{"compound": "a-InGaZnO4 (6.9 OH/nm²)", "system": "reaction O-SiMe2(NMe2)* + H2O → O-SiMe2(OH)* + HNMe2 (co-reactant's ligand exchange; following O-H* + SiMe2(NMe2)2 → O-SiMe2(NMe2)* + HNMe2; the grafted Si is bonded to one O of the surface), cell area 1.16 nm²", "method": "HSE06-D3(BJ)//r2SCAN+rVV10", "remark": "not checked against measurements; includes a rearrangement after desorption; one patch of a glass that a learned potential made; the by-product is still bonded", "energy cost of releasing the product molecule from the surface into the gas phase [eV]": -0.64}
{"compound": "amorphous Si2N2O with 1.7 NH2, 3.4 OH and 3.4 NH per nm²", "system": "etch step (*NH)(*O)SiF2 + HF(g) + HF(g) → (*NH)SiF3 + *OH + HF(g) (HF breaking the Si-O back bond, with a second HF as the proton's relay; once the site has reacted with 1 HF), at the Si that starts bonded to F at 1.58, F at 1.60, O at 1.62 and N at 1.68 Å, whose 1.62 Å bond breaks, 1.18 nm² cell", "method": "RPBE//r2SCAN+rVV10", "remark": "not checked against measurements; a better way to the gas may need less; its edge-sharing tetrahedra may be unusually reactive; one patch of a glass that a learned potential made; one site of one small amorphous model; the surface is metastable, as it has a lower form", "energy required to desorb the volatile reaction product [eV]": 0.28}
{"compound": "hydroxylated α-quartz SiO2(0001) with 9.7 geminal silanols per nm²", "system": "etch step (*O)2SiF2 + HF(g) + NH3(g) → (*O)SiF3 + *OH + NH3(g) (HF breaking the Si-O back bond, with NH3 as the proton's relay), 1.44 nm² supercell", "method": "ωB97M-V//r2SCAN+rVV10", "remark": "not checked against measurements; a better way to the gas may need less", "reaction energy of the product desorption step [eV]": 0.57}
{"compound": "GaN(10-10) with each surface Ga terminated by one F and each surface N by one H", "system": "etch step *GaF + *NH + HF(g) + HF(g) → *GaF-F + *NH-H + HF(g) (HF splitting its H-F bond over GaF and NH, with a second HF as the proton's relay), cell area 0.99 nm²", "method": "r2SCAN+rVV10", "remark": "not checked against measurements; a better way to the gas may need less", "energy required to desorb the volatile reaction product [eV]": 0.57}
{"compound": "fluorinated m-HfO2(-111), F areal density 18.3 × 10¹⁴ cm⁻²", "system": "ligand transfer F* + TiCl4 → Cl* + TiFCl3, which hands Cl to a top Hf atom (originally bonded to 5 F and 3 O; already with 2 Cl in place of as many F; already 2.8 Å from its original site), 1.31 nm² supercell", "method": "HSE06-D3(BJ)//r2SCAN+rVV10", "remark": "not checked against measurements; includes a rearrangement after desorption; the starting surface has a lower form; the surface is metastable, as it has a lower form", "reaction energy of the product desorption step [eV]": -0.15}
{"compound": "Si(100)-(2×1), with one H on each dimer atom", "system": "reaction Si-H* + Sb(NMe2)3 → Si-Sb(NMe2)2* + HNMe2 (ligand exchange on a hydrogen-ended surface), 1.18 nm² cell", "method": "HSE06-D3(BJ)//r2SCAN+rVV10", "remark": "not checked against measurements; includes a rearrangement after desorption", "E_des (product) [eV]": -0.21}
{"compound": "β-phase Si3N4 (0001) surface functionalized with NH2 at 6.0 groups/nm² and NH at 6.0 groups/nm²", "system": "etch step (*N)2(*NH)SiBr + H2O(g) → (*N)2(*NH)Si(OH) + HBr(g) (H2O replacing Br), cell area 1.50 nm²", "method": "r2SCAN+rVV10", "remark": "not checked against measurements; a better way to the gas may need less", "energy required to desorb the volatile reaction product [eV]": 0.48}
{"compound": "adsorbate-free (1-102) surface of alpha-phase Al2O3", "system": "etch step *OH + *OH → *O + H2O(g) (H2O forming from OH and a neighbouring OH; once the site has reacted with 2 HCl), cell area 1.22 nm²", "method": "rev-vdW-DF2//r2SCAN+rVV10", "remark": "not checked against measurements; a better way to the gas may need less", "energy required to desorb the volatile reaction product [eV]": 2.32}